(010) orthorhombic Co-Pt-Ni compound Co2PtNi3 surface (Amm2, orthorhombic), d_slab = 5.1 Å | HSEsol (remark: doubtful: the run may have ended in a false, metastable or unconverged electronic or spin state) | electron work function: 4.5 eV
Hf3Cu (P4/mmm), (110) surface, 8.8 Å film | DFT (r2SCAN) | electron work function: 4.0 eV
TiNbCAs (P-3m1), (11-20) surface, 6.5 Å film | optB88-vdW | electron work function: 4.2 eV
Zr-Ga-Al compound Zr6Ga2Al, film with its surfaces parallel to the (10-10) planes, film thickness ~13 Å, plane indexed on the ordered lattice, Si replacing the outermost Ga atoms | hybrid DFT (HSE06) | electron work function: 3.6 eV
(110) tetragonal Ca-Sc-Pd compound CaSc4Pd5 surface (P4/mmm, tetragonal), d_slab = 9.4 Å | HSE12s | electron work function: 3.4 eV
WMoCr (P4/nmm), (100) surface, 7.6 Å film | hybrid DFT (HSE06) | electron work function: 3.9 eV
WRu2Zn (Fm-3m), (110) surface, 6.4 Å film | DFT (r2SCAN) | electron work function: 4.8 eV
(001) orthorhombic Y-Sc-Ir compound YScIr surface (Pnma, orthorhombic), d_slab = 12.8 Å | hybrid DFT (HSE06) | electron work function: 2.9 eV
MnAu3 (P63/mmc), (0001) surface, 9.4 Å film | DFT (r2SCAN) (remark: not the ground state) | electron work function: 4.8 eV
(001) monoclinic Zr-Ni compound Zr2Ni7 surface (C2/m, monoclinic), d_slab = 11.9 Å | hybrid DFT (HSE06) | electron work function: 4.7 eV
Ag2CuSnTe4 (I-42m), (100) surface, 12.2 Å film | DFT (PBEsol) | electron work function: 4.7 eV
(110) tetragonal Rh-Cu-Al compound Rh4CuAl5 surface (P4/mmm, tetragonal), d_slab = 8.4 Å | DFT (PBEsol) | electron work function: 4.8 eV
(110) tetragonal Ca-Pd-Ag compound Ca5Pd4Ag surface (P4/mmm, tetragonal), d_slab = 9.9 Å | DFT (PBEsol) | electron work function: 3.0 eV
(101) tetragonal Fe-Co-Pt compound Fe5Co3Pt2 surface (P4/mmm, tetragonal), d_slab = 10.8 Å | HISS | electron work function: 4.0 eV
ScPd2Sn, (10-10) film, about 12 Å thick (on the ordered crystal's own axes) | DFT (r2SCAN) | electron work function: 3.8 eV
(110) cubic Mg-Cu-In compound MgCu2In surface (Fm-3m, cubic), d_slab = 6.6 Å | DFT (r2SCAN) | electron work function: 4.4 eV
Hf-Pt-Ga-Bi compound Hf2Pt2GaBi, film with its surfaces parallel to the (110) planes, thickness ≈ 9 Å, As substituted for the outermost Bi | SG4 | electron work function: 4.0 eV
tetragonal V7Ge (vanadium germanide) (I4/mmm, tetragonal), (100) face, d_slab = 10.5 Å | DFT (PBEsol) | electron work function: 4.7 eV
Pt7ZnSi2 (I4/mmm), (100) surface, 5.9 Å film | hybrid DFT (HSE06) | electron work function: 5.2 eV
Ba4Zn2In (R-3m), (10-11) surface, 9.8 Å film | r²SCAN+SOC | electron work function: 2.2 eV
MoCuAl4 (P4/mmm), (101) surface, 10.1 Å film | vdW-DF3-opt1 | electron work function: 4.5 eV
monoclinic Y6ZnSe5 (yttrium zinc selenide) (C2/m, monoclinic), (010) face, d_slab = 6.1 Å | r²SCAN+SOC | electron work function: 2.8 eV
(001) orthorhombic Ba-Sr-Pd compound BaSr2Pd surface (Cmcm, orthorhombic), d_slab = 5.2 Å | WC | electron work function: 2.4 eV
(100) tetragonal Fe-Co-Zn compound FeCoZn surface (I4mm, tetragonal), d_slab = 11.4 Å | HISS | electron work function: 3.8 eV